Calculated properties

At the SevenNet-l3i5 (machine-learned potential) level, MgAgEu2 (Amm2) (remark: doubtful: it relaxed to a cell whose proportions differ from the given one's by over 8%) shows a compression modulus of 27 GPa.
According to TPSS, AlInZr2 (P4/mmm) has a density of states within about 0.4 eV of the Fermi energy of 0.673 states/eV per atom.
At the DFT-r2SCAN level, Zn2AgAu2Ba (P-3m1) shows a phonon-limited basal-plane resistivity at 300 K of 11.52 micro-ohm cm, a c-axis electron-phonon resistivity at 300 K of 58.48 micro-ohm cm, a λ_ep of 0.299 and a mean free path of electrons at 300 K of 12.39 nm.
At the DFT-r2SCAN level, Ag2BaSe2 (I4/mmm) shows a calculated band gap of 1.18 eV.
According to r²SCAN+rVV10, CaBa2F6 (Immm) has a formation enthalpy of -4.20 eV atom⁻¹.
According to SCAN0, ZrLiRbF6 (P312) has a calculated band gap of 10.66 eV.
At the rigid-ion Morse (force field) level, Ca3Sr3GeO8 (C2/m) ((001) in-plane biaxial strain of +3%, no out-of-plane cell relaxation) shows a strain energy per atom of 18.03 meV atom⁻¹ and an avg. in-plane stress (+ = tension) of 5.691 GPa.
At the GAM level, InCaO6I (P312) shows an elastic-constant Debye temperature T_D of 405.4 K.
At the DFT-r2SCAN level, Ir2Ti2Ca (I4/mmm) (external pressure of 7.5 GPa) shows a minimum optical phonon frequency ω_min at the Γ point (imaginary modes negative) of 113.8 1/cm.
According to DFT-HSE06, InZn5Te (P4/mmm) has a calculated band gap of 0.00 eV.
According to optB88-vdW, HgAu2SiTe4 (I-42m) has a V/N of 31.9 A^3/atom.
At the DFT-r2SCAN level, CdSnSb2 (I-42d) (+2.4% biaxial strain in the (100) plane) shows a c-axis lattice parameter of 13.29 angstrom, a D_calc of 5.524 g/cm3, an average nearest-neighbor distance ⟨d_NN⟩ of 2.848 angstrom, a shortest center-to-vertex distance in the Cd coordination polyhedron of 2.846 angstrom, a distance from cadmium to the furthest atom in its first coordination sphere of 2.848 angstrom and a strain perpendicular to the (100) plane of -2.757 %.